Within r²SCAN, ZrHf2TaNbN5 in Imm2 (remark: doubtful: it includes the strain energy of another functional's geometry) is found to have an energy of mixing from ZrHf2Nb2N5 and ZrHf2Ta2N5 in the Imm2 structure of -1.676 meV/atom.